[r2SCAN meta-GGA] ordered Rb0.5Li0.5NaSe0.5S0.5 (Imm2) (remark: without LO-TO splitting): highest phonon wavenumber at q = 0 (without LO–TO splitting) = 355 1/cm
[GGA-PBEsol] Ba6Te2S3Se (C2): lowest optical phonon frequency at Γ (imaginary shown as negative) = 53.73 1/cm, mean electronic dielectric constant ε_∞ = 5.590, directionally averaged long-wavelength refractive index = 2.364
[mBEEF] CaCu4Cd (F-43m), on the lattice of CaCu4In: density of electronic states g(E) within roughly 0.2 eV on either side of the Fermi level = 0.527 states/eV per atom
[PBE0] Hg2LiBSe4 (I-4), +3% biaxial strain in the (001) plane: theoretical minimum vertical band gap = 1.986 eV, strain energy = 8.698 meV/atom, avg. in-plane stress (+ = tension) = 1.951 GPa
[MACE-MPA-0 (machine-learned potential)] Ta2Nb3Mn (R-3m): Hill-averaged shear modulus G_H = 53.13 GPa, E_VRH = 145.4 GPa, elastic constant C11 = 298.7 GPa, elastic constant C12 = 155.3 GPa, elastic constant C13 = 148.8 GPa, elastic constant C33 = 197.8 GPa
[TM] ordered Hf0.5Zr0.5In0.5Al0.5 (P4mm), on the lattice of HfTiInAl: density of electronic states g(E) within roughly 0.2 eV on either side of the Fermi level = 0.679 states/eV per atom, avg. Fermi velocity v_F = 4.105 10⁵ m/s
[WC] L12 InAg3, +1% uniaxial strain along [111], other dimensions held: theoretical energy band gap = 0.0 eV
[AM05] zinc-blende GaN (F-43m), -1.2% biaxial strain in the (110) plane: theoretical energy band gap = 1.9 eV [measured: unstrained GaN (zincblende, F-43m): band gap = 3.23 eV (direct, modulated photoreflectance)]
[GGA-PBEsol] ordered Ag2ZnSiSe1.5S2.5 (P1): avg. distance from Se to its 4 NNs = 2.496 Å
[HSE06 hybrid DFT] Ti3Zr3SiAs2 (P-62m) (remark: doubtful: it includes the strain energy of another functional's geometry): formation energy from the elements = -1.1 eV atom⁻¹
[OFR2] Ta3Ti2 (R-3m): density of electronic states g(E) within roughly 0.2 eV on either side of the Fermi level = 1.710 states/eV per atom
[rev-vdW-DF2] ordered Cd0.5Hg0.5Se0.25Te0.75 (P3m1) (remark: doubtful: it includes the strain energy of another functional's geometry): formation energy from the elements = -0.2 eV atom⁻¹
[r2SCAN0] ordered Mg0.2Cd0.8S0.4Se0.6 (Imm2), -1.5% biaxial strain in the (001) plane: theoretical energy band gap = 2.9 eV
[MGGAC] Hg4Mg2Se5Te (P3m1) (remark: doubtful: the gap is so narrow that the bands may be inverted): orientationally averaged effective hole mass (harmonic average) = 0.264 m₀
[PET-OMat-S (machine-learned potential)] Ni2Pd2V (C2/m): lowest optical phonon frequency at Γ (imaginary shown as negative) = 149.8 1/cm
[HISS] Cd2MgS2Te (P3m1), at 6 GPa: lowest optical phonon frequency at Γ (imaginary shown as negative) = 26.40 1/cm